formula & symmetry & case & functional & remark & result \\
\hline
MnTe & P6$_3$/mmc & +6.75% shear strain between [11-20] and [0001] & DFT-PBE & doubtful & DOS near E$_F$ (about ±0.2 eV) 0.220 states/eV per atom \\
Hg$_2$SSe & P3m1 & - & PET-OMat-S (machine-learned potential) & - & softest optical mode frequency at q = 0 (negative if unstable) 23.82 cm-1 \\
InAlO$_3$ & R32 & - & DFT-PBEsol & - & average electron effective mass 0.26 mₑ \\
CaLa2Zr & P-3m1 & - & PET-OMAD-S (machine-learned potential) & - & softest optical mode frequency at q = 0 (negative if unstable) -53.28 cm-1 \\